Simulation summary

compound, space group, case, method, remark, result
ZnBe4O5, P21, -, r2SCAN meta-GGA, -, net moment 0.00 μB/atom
monoclinic CoNi2O6Rb, C2/m, -, r²SCAN+U, -, computed band gap 1.85 eV
monoclinic CdMgTe4Zn2, Pm, carriers: both, "HSE06 with spin-orbit coupling where it matters, averaged at 300 K, over all directions", -, mean hole mass in HSE06 0.48 mₑ
trigonal DyOSi3, P-3m1, -, r²SCAN+rVV10, -, Debye mean of the sound speeds 4.23 km/s; highest sound speed in any direction 6.78 km/s; lowest sound speed in any direction 3.44 km/s; acoustic impedance of a polycrystal 31.2 MRayl; least lattice thermal conductivity at 300 K by Cahill's model 0.98 W/(m K)
orthorhombic BaIn2Te4, Cccm, -, r²SCAN+rVV10, -, computed band gap 1.25 eV
trigonal CrF6Fe, P312, -, r²SCAN+U, -, lead of parallel spins over the best other order -33 meV per magnetic atom
rhombohedral Al2BiIn3Sb4, R3m, -, r²SCAN+rVV10, -, density 5.52 g/cm³; energy above competing phases 34 meV/atom; cohesive energy 3.07 eV/atom
orthorhombic B2NiTa, Pnma, "(210) facet, non-spin-polarized", r2SCAN meta-GGA, -, surface energy 2.83 J/m2
tetragonal As2GeI2Zn2, P-4m2, "temperature: 600, bands: hse06, carriers: electrons, doping: 19", perturbation theory (r²SCAN), -, "electronic permittivity, as AMSET was given it 7.5"
monoclinic Hg3O4W, C2/c, (010) facet, r²SCAN+U, -, ionization energy 5.98 eV
hexagonal HfBr2 (hafnium(II) bromide), P6_3/mmc, carriers: holes, "PBEsol, with HSE06's band energies", -, "hole mobility from full matrix elements, along the best axis 1100 cm²/(V s); hole mobility in the basal plane 1100 cm²/(V s); hole mobility along c, where the crystal is tetragonal, trigonal or hexagonal 350 cm²/(V s); weighted hole mobility, the mobility times the density-of-states mass to the power 3/2 770 cm²/(V s); momentum relaxation time of holes 260 fs; size of the Seebeck coefficient with 10¹⁸ holes per cm³, by that model 440 μV/K"
trigonal AlCu5Zn4, P-3m1, -, G₀W₀@r²SCAN, -, inelastic mean free path of electrons at 5 eV by G0W0 3.9 nm; lifetime of holes at 2 eV by G0W0 18.0 fs; inelastic mean free path of holes at 2 eV by G0W0 6.1 nm
CdGa2GeAs4, Pmn21, -, r²SCAN+rVV10, -, lattice thermal conductivity along a at 300 K by the Boltzmann equation in r2SCAN 11.13 W/(m K); lattice thermal conductivity along b at 300 K by the Boltzmann equation in r2SCAN 10.47 W/(m K); lattice thermal conductivity along c at 300 K by the Boltzmann equation in r2SCAN 10.89 W/(m K); free path beyond which half of the heat is carried at 300 K by the Boltzmann equation in r2SCAN 217.0 nm; mean lattice thermal conductivity with one isotope of each element at 300 K by the Boltzmann equation in r2SCAN 11.01 W/(m K); share of the heat-carrying phonons' scattering that is by four-phonon collisions at 300 K by the Boltzmann equation in r2SCAN 10.4 %
V4CAs3, P63/mmc, (10-13) surface, GGA-PBEsol, -, surface energy 1.92 J/m2
monoclinic HfO6Te2, P2_1/c, -, DD-RSH-CAM with spin-orbit coupling, -, computed excess of the least direct gap over the band gap by DD-RSH-CAM 0.00 eV
Tl3BSe3, P63/m, -, HSE06 hybrid DFT, -, energy of formation -0.35 eV/atom
monoclinic Al10C10Ca4Mg, C2/m, "wavelength: 405, thickness: 400, diameter: 20, bias: 0.8, gap: HSE06, bands: semilocal, shift: 0.094", AMSET (on r²SCAN's bands), with an input set by hand, mobility of electrons in the photodiode 123.3 cm²/(V s); mobility of holes in the photodiode 49.8 cm²/(V s)
orthorhombic BeP2Si, Pmc2_1, -, r2SCAN meta-GGA, -, density 2.46 g/cm³; energy above competing phases 17 meV/atom; cohesive energy 4.25 eV/atom
rhombohedral Ge3Te5Zn2, R3m, -, r2SCAN meta-GGA, -, computed Kane energy of the transition across the least direct gap 2.97 eV
rhombohedral Ga2Li4Zn, R-3m, -, "r²SCAN, Reuss's bound at 300 K", -, Reuss bulk modulus at 300 K by r2SCAN 37.0 GPa
tetragonal N4Sr, I4/mmm, -, r2SCAN meta-GGA, -, energy of formation -0.33 eV/atom
monoclinic CdTe3Zn2, Cc, "temperature: 600, bands: hse06, carriers: holes, doping: 19", strained cells' stresses (r²SCAN), -, "longitudinal modulus, as AMSET was given it 74 GPa"
tetragonal AuHfLi2Pt2, P4/mmm, -, r2SCAN meta-GGA, -, energy of formation -0.85 eV/atom
monoclinic Ga2O7Pd2, P2/m, (001) facet, r2SCAN meta-GGA, may be polar, surface energy 1.00 J/m2
LiCdTiNbO6, Pc, -, HSE06 hybrid DFT, -, static permittivity 105.1
NbTc2N2, R-3m, -, "r²SCAN, with independent particles", -, film's extinction coefficient k at 365 nm 3.14; film's refractive index n at 365 nm 2.75
triclinic Fe4Ni3, P-1, (02-1) facet, r2SCAN meta-GGA, -, work function 4.91 eV
cubic BNb2Ru6, Fm-3m, spin-orbit: if heavy, r2SCAN meta-GGA, -, "logarithmic mean energy of the phonons that couple in r2SCAN, with any correction for spin-orbit coupling 21.3 meV; London penetration depth without defects in r2SCAN, with any correction for spin-orbit coupling 47 nm; coherence length without defects in r2SCAN, with any correction for spin-orbit coupling 655 nm; spread of the superconducting gap over the Fermi surface in r2SCAN, with any correction for spin-orbit coupling 99 %; product of λ and the phonons' mean square energy in r2SCAN, with any correction for spin-orbit coupling 296 meV²"
monoclinic CoO24Sc3W4Y4, Cc, -, r²SCAN+rVV10, -, net moment 0.00 μB/atom
monoclinic F8Mg3Na2, C2/m, -, HSE06 hybrid DFT, -, computed least direct gap 9.25 eV
trigonal LiVS2 (lithium vanadium disulfide), P31m, -, HSE06 hybrid DFT, -, computed band gap 1.48 eV
orthorhombic B6Mg2Ti, Pbam, -, r2SCAN meta-GGA, -, energy of formation -0.29 eV/atom